DFT results

r²SCAN+U+rVV10 predicts that Ni(N2H5)2(SO4)2 (P-1) has an elastic modulus c11 of 122 GPa, an elastic modulus c12 of 48.4 GPa, an elastic modulus c13 of 25.0 GPa, an elastic modulus c22 of 69.0 GPa, an elastic modulus c23 of 27.6 GPa and an elastic modulus c33 of 102 GPa.